PBE0-D3(BJ) predicts that the gas-phase reaction MnCp(C2H4)(CO)2 → MnCp(C2H4)(CO) + CO has an interatomic distance from manganese to the carbon atom of the leaving ligand in the reactant of 1.763 Å, a Wiberg-Mayer bond order to the leaving group (total) of 1.02, a relaxed stretching force constant of the bond being broken of 347 N/m, a total Bader charge of the departing ligand in the reactant complex of -0.25 e and a vertical electronic dissociation energy (unrelaxed fragments) of 214 kJ/mol.

PBE0-D3(BJ) gives the gas-phase reaction Mn(CF3)(CO)5 → Mn(CO)5 + CF3 an interatomic distance from manganese to the carbon atom of the leaving ligand in the reactant of 2.085 Å, a Wiberg-Mayer bond order to the leaving group (total) of 0.50, a relaxed stretching force constant of the bond being broken of 161 N/m, a total Bader charge of the departing ligand in the reactant complex of -0.48 e and a vertical electronic dissociation energy (unrelaxed fragments) of 267 kJ/mol.

PBE0-D3(BJ) predicts that the gas-phase reaction MnCp(CO)2(NCMe) → MnCp(CO)(NCMe) + CO (NCMe: acetonitrile) has an interatomic distance from manganese to the carbon atom of the leaving ligand in the reactant of 1.768 Å, a Wiberg-Mayer bond order to the leaving group (total) of 1.08, a relaxed stretching force constant of the bond being broken of 332 N/m, a total Bader charge of the departing ligand in the reactant complex of -0.30 e and a vertical electronic dissociation energy (unrelaxed fragments) of 215 kJ/mol.